Calculated properties

Formula; Symmetry; System; Method; Remark; Result
wurtzite AlN; P63mc, No. 186; V_Al-mediated In_Al diffusion, path: the lowest for long-range travel within one plane, charge -3; PBEsol; not checked against measurements; migration energy barrier 2.18 eV
orthorhombic LuSi; Cmcm, No. 63; silicon vacancy; PBEsol; the same calculation in r2SCAN missed its lab check on diffusion in compounds; "migration energy along the c axis 0.76 eV; c-axis diffusion activation energy Q, E_f + Em, stoichiometric composition at 300 °C 3.03 eV"
the Pt vacancy on Al-terminated fluorite PtAl2(111); -; ideal cut, lowest-energy termination; r2SCAN; this method missed its lab check on pure metals' adatoms; "migration energy barrier 2.17 eV; sum of formation and migration energies for diffusion, stoichiometric composition at 300 °C 3.80 eV"
cubic Al2Sc; Fd-3m, No. 227; scandium interstitial; RPBE; "the same calculation in r2SCAN missed its lab check on diffusion in compounds; its lowest form is Sc on Al's site plus Al interstitial; a lower path may exist"; "migration energy barrier 0.87 eV; diffusion activation energy Q, E_f + Em, stoichiometric composition at 300 °C 5.12 eV; Em relative to the lowest metastable minimum on the path 0.01 eV"
orthorhombic Rh2Si; Pnma, No. 62; Rh–Si vacancy pair; PBEsol; "the same calculation in r2SCAN missed its lab check on diffusion in compounds; a lower path may exist"; "a-axis diffusion barrier 1.27 eV; activation energy for diffusion along a (formation + migration), stoichiometric crystal at 300 °C 4.41 eV; activation energy for migration along [010] 1.13 eV; activation energy for diffusion along b (formation + migration), stoichiometric crystal at 300 °C 4.28 eV; Em (∥ b) from the lowest metastable minimum on the path 1.09 eV; migration energy along the c axis 1.27 eV"
MgO; Fm-3m; Ni migration by the interstitial mechanism, path: the lowest for long-range travel, charge 0; HSE06; not checked against measurements; "migration energy barrier 0.57 eV; migration volume (positive if pressure raises the barrier) -0.9 Å³; strain derivative of the migration barrier for biaxial strain in the (001) plane (tensile positive), minimum over orientations -27 meV/%; maximum ∂Em/∂ε_biax over orientations, (001) plane, tensile strain positive 94 meV/%; lowest (signed) strain coefficient of the migration energy among orientations, under uniaxial tension along [110] -32 meV/%; largest (most positive) strain coefficient of the migration energy among orientations, under uniaxial tension along [110] 70 meV/%"
hexagonal TaSi2; P6222, No. 180; zinc diffusion via vacancies, substitutional on the Si site, paired with V_Si; r2SCAN; "not checked against measurements; activation energies built on it missed their lab check"; "barrier to migration parallel to the (001) plane 0.81 eV; upper-bound activation energy for migration in three dimensions 0.91 eV; highest saddle-point energy for solute jumps, relative to the most stable solute–vacancy pair 0.81 eV"
trigonal Nb2N; P-31m, No. 162; ruthenium diffusion via vacancies, substitutional on the Nb site, paired with V_Nb; r2SCAN; "not checked against measurements; a structure wasn't relaxed in its final electronic state; activation energies built on it missed their lab check"; "barrier to migration parallel to the (001) plane 2.90 eV; upper-bound activation energy for migration in three dimensions 3.45 eV; highest saddle-point energy for solute jumps, relative to the most stable solute–vacancy pair 2.85 eV"
hexagonal Zr4Al3; P6/mmm, No. 191; zirconium vacancy; RPBE; "the same calculation in r2SCAN missed its lab check on diffusion in compounds; a lower path may exist"; "activation energy for migration within the ab plane 2.74 eV; Ea for diffusion in the a–b plane, formation energy included, stoichiometric material at 300 °C 4.77 eV; in-plane (basal) migration barrier Em (reference: lowest metastable intermediate on the path) 1.30 eV"
hexagonal Al5W; P6322, No. 182; aluminum interstitial; PBEsol; the same calculation in r2SCAN missed its lab check on diffusion in compounds; "activation energy for migration within the ab plane 0.22 eV; Ea for diffusion in the a–b plane, formation energy included, stoichiometric material at 300 °C 4.72 eV; migration energy along the c axis 0.11 eV; c-axis diffusion activation energy Q, E_f + Em, stoichiometric composition at 300 °C 4.61 eV"
trigonal V2N; P-31m, No. 162; aluminum diffusion via vacancies, on the V sublattice, in a pair with one V vacancy; r2SCAN; "not checked against measurements; activation energies built on it missed their lab check"; "barrier to migration parallel to the (001) plane 2.62 eV; upper-bound activation energy for migration in three dimensions 2.74 eV; highest saddle-point energy for solute jumps, relative to the most stable solute–vacancy pair 1.33 eV"
MnP-type NiSi; Pnma, No. 62; V_Ni-mediated Ag_Ni diffusion, path: the lowest for long-range travel; RPBE; not checked against measurements; migration energy barrier 2.38 eV
tetragonal CuAl2; I4/mcm, No. 140; complex of one Al atom on an Cu site and one Cu vacancy; PBEsol; the same calculation in r2SCAN missed its lab check on diffusion in compounds; "activation energy for migration within the ab plane 1.52 eV; Ea for diffusion in the a–b plane, formation energy included, stoichiometric material at 300 °C 2.98 eV; migration energy along the c axis 0.89 eV; c-axis diffusion activation energy Q, E_f + Em, stoichiometric composition at 300 °C 2.34 eV"
Al adatom on the Al-terminated (210) surface of CsCl-type RuAl; -; unreconstructed, termination with the lowest surface energy; RPBE; "the same calculation in r2SCAN missed its lab check on pure metals' adatoms; uses lower magnetic states in which it wasn't relaxed"; "migration energy Em for motion along [001] 0.60 eV; activation energy for diffusion along [001] (formation + migration), stoichiometric crystal at 300 °C 0.96 eV"
bixbyite In2O3; Ia-3; Zn migration by the interstitial mechanism, path: the lowest for long-range travel, charge +2; PBEsol; not checked against measurements; "migration energy barrier 0.38 eV; migration volume (positive if pressure raises the barrier) 5.6 Å³; strain derivative of the migration barrier for biaxial strain in the (001) plane (tensile positive), minimum over orientations -92 meV/%; maximum ∂Em/∂ε_biax over orientations, (001) plane, tensile strain positive -20 meV/%; lowest (signed) strain coefficient of the migration energy among orientations, under uniaxial tension along [110] -71 meV/%; largest (most positive) strain coefficient of the migration energy among orientations, under uniaxial tension along [110] 45 meV/%"
diffusion of the Cu vacancy along the coincidence interface of Al-terminated θ-CuAl2(001) with O-terminated α-quartz SiO2(0001); -; matched at 3:5 surface cells, rotated by 15°, SiO2 strained by 3.5% and -0.4%; RPBE; "the same calculation in r2SCAN missed its lab check; an idealized interface"; "ΔEm ([010]) 1.63 eV; ΔEm ([-100]) 1.63 eV; excess migration barrier over bulk for the easiest direction 0.96 eV; migration barrier in the easiest direction minus the bulk's, plus the segregation energy 0.02 eV"
extra Ca atom adsorbed on the terminating Ca/Si layer of CrB-type CaSi(001); -; ideal bulk termination; PBEsol; "the same calculation in r2SCAN missed its lab check on pure metals' adatoms; this ideal face wouldn't be stable in equilibrium"; "migration energy Em for motion along [100] 0.67 eV; activation energy for diffusion along [100] (formation + migration), stoichiometric crystal at 300 °C 1.14 eV; Em⊥, migration barrier perpendicular to the [100] direction 0.92 eV; sum of formation and migration energies for diffusion across [100], stoichiometric composition at 300 °C 1.39 eV"
trigonal W2C; P-31m, No. 162; migration of the molybdenum interstitial; RPBE on r²SCAN geometries; not checked against measurements; "barrier to migration parallel to the (001) plane 0.83 eV; migration barrier in all three dimensions 1.13 eV; E_sol of Mo at the highest saddle point (μ_Mo = E_bulk) 6.61 eV"
tetragonal IrO2; P42/mnm, No. 136; copper diffusion via vacancies, substitutional on the Ir site, paired with V_Ir; RPBE on r²SCAN geometries; "not checked against measurements; a structure wasn't relaxed in its final electronic state; activation energies built on it missed their lab check"; "migration barrier Em (∥ [001]) 4.00 eV; upper-bound activation energy for migration in three dimensions 4.08 eV; highest saddle-point energy for solute jumps, relative to the most stable solute–vacancy pair 1.69 eV"
aluminum self-interstitial diffusing along the symmetrical Σ3 (112)[1-10] tilt boundary in CsCl-structured RhAl; -; -; RPBE; "not checked against measurements; a path might leave an antisite behind"; "ΔEm ([11-1]) 0.96 eV; excess migration barrier over bulk for the easiest direction 0.27 eV; migration barrier in the easiest direction minus the bulk's, plus the segregation energy -2.57 eV"
cubic Nb; Im-3m, No. 229; cobalt diffusion via vacancies, substitutional on the Nb site, paired with V_Nb; PBEsol on r²SCAN geometries; not checked against measurements; "migration barrier in all three dimensions 1.61 eV; highest saddle-point energy for solute jumps, relative to the most stable solute–vacancy pair 1.61 eV; vacancy–solute binding energy, positive for attraction 0.32 eV"
monoclinic ZrO2; P21/c; C migration by the vacancy mechanism, path: the lowest for long-range travel along one line, on O's site, paired with a vacancy of O, charge 0; r2SCAN; not checked against measurements; "migration energy barrier 2.61 eV; migration volume (positive if pressure raises the barrier) 14.9 Å³; ∂Em/∂ε_biax in the (001) plane, tensile strain positive 82 meV/%; dE_m/dε (uniaxial stress ∥ [100], tensile ε > 0) -211 meV/%"
orthorhombic TiSi2; Fddd, No. 70; magnesium diffusion via vacancies, on the Si sublattice, in a pair with one Si vacancy, cell setting with a < b < c; optB86b-vdW on r²SCAN geometries; "not checked against measurements; activation energies built on it missed their lab check"; "migration barrier in all three dimensions 1.03 eV; highest saddle-point energy for solute jumps, relative to the most stable solute–vacancy pair 0.26 eV"
NbN; P-6m2; Al migration by the vacancy mechanism, on Nb's site, paired with a vacancy of Nb; optB86b-vdW on r²SCAN geometries; "not checked against measurements; activation energies built on it missed their lab check"; "barrier to migration parallel to the (001) plane 2.83 eV; upper-bound activation energy for migration in three dimensions 3.53 eV; highest saddle-point energy for solute jumps, relative to the most stable solute–vacancy pair 1.01 eV"